First-principles data

[PBE0-D3(BJ)//ωB97X-D3(BJ)] the product complex of the gas-phase ligand exchange TaF5 + SiCl(CH3)3 → TaClF4 + SiF(CH3)3, singlet (remark: not checked against measurements): enthalpy relative to the separated reactants at 298 K = -66.1 kJ/mol
[r2SCAN-D4//ωB97X-D3(BJ)] the product complex of the gas-phase ligand exchange SiHCl3 + In(CH3)3 → SiHCl2CH3 + In(CH3)2Cl, singlet (remark: not checked against measurements): enthalpy relative to the separated reactants at 298 K = -120.5 kJ/mol
[PW6B95-D3(BJ)//ωB97X-D3(BJ)] the reactant complex of the gas-phase protolysis ZrCl4 + CH3SH → Zr(CH3S)Cl3 + HCl, singlet (remark: not checked against measurements): enthalpy relative to the separated reactants at 298 K = -55.3 kJ/mol
[r2SCAN-D4//ωB97X-D3(BJ)] reactant complex of the gas-phase oxidative addition Cu(hfac) + NH3 → CuH(hfac)(NH2), singlet; hfac: hexafluoroacetylacetonate (remark: not checked against measurements): enthalpy relative to the separated reactants at 298 K = -144.8 kJ/mol
[r2SCAN-D4//ωB97X-D3(BJ)] reactant complex of the gas-phase oxidative addition Ir(EtCp) + Cl2 → Ir(EtCp)Cl2, spin triplet (remark: not checked against measurements; strong spin-orbit coupling is left out): enthalpy relative to the separated reactants at 298 K = -23.7 kJ/mol
[r2SCAN-D4//ωB97X-D3(BJ)] reactant complex of the gas-phase protolysis MoH2Cp2 + CH3CH(CH3)OH → MoH(CH3CH(CH3)O)Cp2 + H2, spin singlet (remark: not checked against measurements): enthalpy relative to the separated reactants at 298 K = -29.9 kJ/mol
[r2SCAN-D4//ωB97X-D3(BJ)] intermediate of the gas-phase oxidative addition Cu(hfac) + SiH2Cl2 → Cu(SiH2Cl)(hfac)Cl, singlet, with both the old and the new bonds; hfac: hexafluoroacetylacetonate (remark: not checked against measurements): enthalpy relative to the separated reactants at 298 K = -84.5 kJ/mol
[ωB97M-V//ωB97X-D3(BJ)] reactant complex of the gas-phase ligand exchange Cu(hfac)(vtms) + BH3 → CuH(vtms) + BH2OC(CF3)(CHC(CF3)(O)), singlet; hfac: hexafluoroacetylacetonate, vtms: vinyltrimethylsilane, SiC5H12 (remark: not checked against measurements): enthalpy relative to the separated reactants at 298 K = -53.7 kJ/mol
[ωB97M-V//ωB97X-D3(BJ)] intermediate of the gas-phase ligand exchange Ti(N(CH3)2)2Cl2 + BH3 → TiH(N(CH3)2)2Cl + BH2Cl, spin singlet, original and newly formed bonds coexisting (remark: not checked against measurements): enthalpy relative to the separated reactants at 298 K = -57.5 kJ/mol
[r2SCAN-D4//ωB97X-D3(BJ)] reactant complex of the gas-phase abstraction Co(tmeda)Cl2 + Cl → Co(CH3N(CH3)CH2CHN(CH3)CH3)Cl2 + HCl, triplet; tmeda: tetramethylethylenediamine (remark: not checked against measurements): enthalpy relative to the separated reactants at 298 K = -163.7 kJ/mol
[r2SCAN-D4//ωB97X-D3(BJ)] reactant complex of the gas-phase abstraction Ni(tmeda)Cl2 + O → Ni(CH3N(CH3)CH2CHN(CH3)CH3)Cl2 + OH, triplet; tmeda: tetramethylethylenediamine (remark: not checked against measurements): enthalpy relative to the separated reactants at 298 K = -161.7 kJ/mol
[PW6B95-D3(BJ)//ωB97X-D3(BJ)] intermediate of the gas-phase ligand exchange Ni(Me-amd)2 + BH3 → NiH(Me-amd) + BH2N(C(CH3)(NCH3))(CH3), singlet, with both the old and the new bonds; Me-amd: N,N'-dimethylacetamidinate (remark: not checked against measurements; spin-contaminated): enthalpy relative to the separated reactants at 298 K = -221.6 kJ/mol
[PBE0-D3(BJ)//ωB97X-D3(BJ)] reactant complex of the gas-phase oxidative addition Ir(C2H4)(acac) + CH3OH → IrH(C2H4)(CH3O)(acac), singlet; acac: acetylacetonate (remark: not checked against measurements): enthalpy relative to the separated reactants at 298 K = -118.7 kJ/mol
[ωB97M-V//ωB97X-D3(BJ)] product complex of the gas-phase ligand exchange Ta((CH3)3CN)(N(CH3)2)3 + Al(CH3)2Cl → Ta((CH3)3CN)(N(CH3)2)2Cl + Al(N(CH3)2)(CH3)2, spin singlet (remark: not checked against measurements): enthalpy relative to the separated reactants at 298 K = -200.2 kJ/mol
[PW6B95-D3(BJ)//ωB97X-D3(BJ)] pre-reactive complex for the protonolysis reaction SiH2I2 + (CH3)2NNH2 → SiHI2NHN(CH3)2 + H2 in the gas phase, spin singlet (remark: not checked against measurements): enthalpy relative to the separated reactants at 298 K = -29.0 kJ/mol